DFT results

[DFT-LDA] lonsdaleite germanium, -2.4% biaxial strain parallel to (10-10) (remark: doubtful: the k-mesh, or the interpolation on it, may be too coarse): lowest q = 0 optical phonon frequency ν_opt (minus sign if imaginary) = 39.34 cm⁻¹
[PET-OMAD-S+D3(BJ) (machine-learned potential)] Be₂LuN₂Cl (P-6m2): lowest q = 0 optical phonon frequency ν_opt (minus sign if imaginary) = -69.52 cm⁻¹
[PET-OMat-S (machine-learned potential)] MgLiSn (F-43m): lowest q = 0 optical phonon frequency ν_opt (minus sign if imaginary) = 158.3 cm⁻¹
[DFT (PBEsol)] BiOF (bismuth oxyfluoride) (R-3m), ε_biax = -3.6% in the (0001) plane, all other strains zero: lowest q = 0 optical phonon frequency ν_opt (minus sign if imaginary) = 74.74 cm⁻¹, average high-frequency dielectric constant = 4.857, polarization-averaged long-wavelength refractive index = 2.204, ne − no = -0.127 [experiment: unstrained BiOF (zavaritskite, P4/nmm): refractive index 2.213 (at 589 nm)]
[PET-OMat-S (machine-learned potential)] AgNiAsCl (R3m): lowest q = 0 optical phonon frequency ν_opt (minus sign if imaginary) = 25.34 cm⁻¹
[DFT (PBE)] CdMnS₂ (P3m1) (remark: not the ground state): lowest q = 0 optical phonon frequency ν_opt (minus sign if imaginary) = 53.06 cm⁻¹
[r2SCAN+D4] GaP (R-3m), +1% biaxial strain in the (11-20) plane: lowest q = 0 optical phonon frequency ν_opt (minus sign if imaginary) = 77.91 cm⁻¹, average high-frequency dielectric constant = 11.03, polarization-averaged long-wavelength refractive index = 3.321 [experiment: unstrained GaP (F-43m): electronic permittivity 9.11 (300 K); unstrained GaP (sphalerite, F-43m): refractive index 3.2]
[PET-OMat-S (machine-learned potential)] LiLaCdAs2 (Pmmm), on the lattice of LiLaCdP2: lowest q = 0 optical phonon frequency ν_opt (minus sign if imaginary) = 39.32 cm⁻¹